First-principles data

Measurements on SiO2 (amorphous) find an electron mass of 0.5 m_e (film, tunnelling effective mass, thermally grown thin oxide, Fowler-Nordheim tunnelling). According to r²SCAN, SiO2 (space group P212121) has an electron effective mass along c of 0.54 m_e, an effective electron mass in the a direction of 0.56 m_e and an electron effective mass m$_{e}$* along the b direction of 0.56 m_e. According to HSE06, WMnMg2O6 (space group #14) has a computed electronic band gap of 2.76 eV. At the HSE06 level, SnZnRb$_{2}$Br$_{6}$ (space group R$\bar{3}$) shows a computed electronic band gap of 2.11 eV. According to r²SCAN, C$_{16}$H$_{13}$NO (space group P$\bar{1}$) has a r²SCAN bandgap excluding SOC of 1.86 eV. According to r²SCAN, ZnIrLa$_{2}$ (space group Amm2) has a V$_{zz}$(Zn) of 5.68 ×10²¹ V/m², an EFG asymmetry (Zn) of 0.57, a Zn quadrupolar coupling magnitude of 16.8 MHz and a highest zero-field quadrupole resonance frequency of the Zn nuclei of 4.77 MHz. At the r²SCAN level, CoZrHfSi$_{2}$ (space group C2/m) shows a ΔH$_{f}$ of -0.88 eV atom⁻¹. At the r²SCAN level, Er3Si3O10F (space group P21/c) shows an avg. Bader charge (Er) of 2.30 e, an avg. Bader charge (Si) of 3.32 e, an avg. Bader charge (O) of -1.60 e and an avg. Bader charge (F) of -0.81 e. At the r²SCAN level, La6ScIn (space group P4/mmm) shows a bulk elastic modulus of 31 GPa.